Within r²SCAN+rVV10 shifted to the HSE06 gap, ordered Rb1.5K0.5AuSb [Pm] is found to have a refractive index n at 34° from [100] (λ = 589 nm) of 2.75, a refractive index for 589 nm light polarised parallel to the b-axis of 3.65 and a n at 589 nm along the indicatrix axis 52° from the crystallographic c axis of 3.80. Within r²SCAN shifted to the HSE06 gap, Rb2HPO3 [Pnma] is found to have a refractive index at 589 nm for light polarized along a of 1.57, a refractive index for 589 nm light polarised parallel to the b-axis of 1.56 and a refractive index along the c axis at 589 nm of 1.56. Within r²SCAN+U shifted to the HSE06 gap, the lanthanum copper cobalt oxide La2CuCoO6 [P2_1/c] is found to have a refractive index (589 nm, nearly ⊥ ab plane) of 3.91, a refractive index for 589 nm light polarised parallel to the b-axis of 4.50 and a refractive index n at 7° from [100] (λ = 589 nm) of 4.55. Within r²SCAN shifted to the HSE06 gap, LiSr3As2H [Pnma] is found to have a refractive index at 589 nm for light polarized along a of 2.95, a refractive index for 589 nm light polarised parallel to the b-axis of 3.07 and a refractive index along the c axis at 589 nm of 3.01. RbTl2SF [P21/m] was studied in r²SCAN+rVV10 shifted to the HSE06 gap, where its refractive index along the c axis at 589 nm equals 2.49, its refractive index at 589 nm for light polarized along a equals 2.95 and its refractive index for 589 nm light polarised parallel to the b-axis equals 2.99. Within r²SCAN shifted to the HSE06 gap + SOC, the thallium strontium beryllium fluoride Tl2SrBe2F8 [C2] is found to have an index of refraction at 589 nm for light polarized perpendicular to the ab-plane of 1.69, a refractive index at 589 nm for light polarized along a of 1.73 and a refractive index for 589 nm light polarised parallel to the b-axis of 1.73. Within r²SCAN shifted to the HSE06 gap, the sodium thallium plutonium fluoride Na2TlPuF6 [R3] is found to have an ordinary refractive index at 589 nm of 1.56 and a refractive index along the c axis at 589 nm of 1.57. Within r²SCAN shifted to the HSE06 gap, the barium oxide BaO3 [Aea2] is found to have a refractive index at 589 nm for light polarized along a of 1.70, a refractive index for 589 nm light polarised parallel to the b-axis of 1.80 and a refractive index along the c axis at 589 nm of 1.70. Nb3Se5Cl7 [P2_1/m] was studied in r²SCAN+rVV10 shifted to the HSE06 gap, where its refractive index at 589 nm nearly parallel to a* equals 2.51, its n at 589 nm along the indicatrix axis 7° from the crystallographic c axis equals 2.75 and its refractive index for 589 nm light polarised parallel to the b-axis equals 2.79. Within r²SCAN shifted to the HSE06 gap, the lithium yttrium sulfide LiY5S8 [I-4] is found to have an ordinary refractive index at 589 nm of 2.76 and a refractive index along the c axis at 589 nm of 2.79. Within r²SCAN+U shifted to the HSE06 gap, Ba3Co2O8 [R-3m] is found to have an ordinary refractive index at 589 nm of 2.32 and a refractive index along the c axis at 589 nm of 2.33. Within r²SCAN+rVV10 shifted to the HSE06 gap, C2H4N4O3S [P2_1/c] is found to have a refractive index n at 23° from [100] (λ = 589 nm) of 1.49, a refractive index for 589 nm light polarised parallel to the b-axis of 1.92 and a n at 589 nm along the indicatrix axis 35° from the crystallographic c axis of 1.98. Within r²SCAN+rVV10 shifted to the HSE06 gap, Cs3RbCd2Br8 [P-3m1] is found to have an ordinary refractive index at 589 nm of 1.70 and a refractive index along the c axis at 589 nm of 1.76. Within r²SCAN shifted to the HSE06 gap, NaSi2BO6 [C2/c] is found to have a refractive index for 589 nm light polarised parallel to the b-axis of 1.55, a n at 589 nm along the indicatrix axis 21° from the crystallographic c axis of 1.55 and a refractive index n at 51° from [100] (λ = 589 nm) of 1.56. Na2InAlF6 [R3] was studied in r²SCAN shifted to the HSE06 gap, where its ordinary refractive index at 589 nm equals 1.58 and its refractive index along the c axis at 589 nm equals 1.60. C12H10CoN8 [P-1] was studied in r²SCAN+rVV10 shifted to the HSE06 gap, where its n at 589 nm along the indicatrix axis 45° from the crystallographic c axis equals 1.62, its refractive index n at 40° from [100] (λ = 589 nm) equals 2.00 and its index of refraction at 589 nm along another principal axis inclined at 45° to c equals 2.36.